Formula & Case & Theory & Remark & Result \\
\hline
clean Ru(0001) & reaction Ru(tmm)(CO)3 → C7H5O3Ru* + H* (by C-H scission; Ru(tmm)(CO)3 = tricarbonyl(trimethylenemethane)ruthenium) at a full inhibitor layer of C6H6 (bound by C6H6 → C6H6*; 2.5 per nm²), supercell area of 1.57 nm² & r2SCAN+rVV10 & an inhibitor lifts off the surface, over an unknown barrier; includes a rearrangement of the surface; the inhibitors move aside, over an unknown barrier & reacting C···H separation at the transition state 1.57 Å; reacting H···Ru separation at the transition state 2.95 Å; reacting C···Ru separation at the transition state 2.12 Å \\
clean W(110) & reaction Hf(OtBu)4 → C16H35HfO4* + H* (by C-H scission; Hf(OtBu)4 = tetrakis(tert-butoxo)hafnium) at a full inhibitor layer of trimethoxy(propyl)silane (bound by Si(nPr)(OMe)3 → SiC5H13O2* + CH2O* + ½ H2; 2.0 per nm²), less one molecule per cell,, supercell area of 1.48 nm² & r2SCAN+rVV10 & the reference layer relaxed to a lower form & reacting C···H separation at the transition state 1.50 Å; reacting H···W separation at the transition state 1.83 Å; reacting C···W separation at the transition state 2.40 Å \\
clean Cu(111) & reaction Hf(NMe2)4 → C8H23HfN4* + H* (by C-H scission; Hf(NMe2)4 = tetrakis(dimethylamido)hafnium) at a full inhibitor layer of pivalic acid (bound by tBuCOOH → C5H9O2* + ½ H2; 3.4 per nm²), less one molecule per cell,, supercell area of 1.48 nm² & r2SCAN+rVV10 & the inhibitors move aside, over an unknown barrier & reacting C···H separation at the transition state 1.81 Å; reacting H···Cu separation at the transition state 1.76 Å; reacting C···Cu separation at the transition state 2.82 Å \\